SiF4 adsorbed on Si-terminated ZrSi2(021) (axes c < a < b) by rev-vdW-DF2 -> zero-point energy change on adsorption 0.01 eV, net Bader charge on the adsorbate -0.08 e, work function change on adsorption (one adsorbate per 0.92 nm²) 0.02 eV, highest harmonic wavenumber of the adsorbate 980 cm-1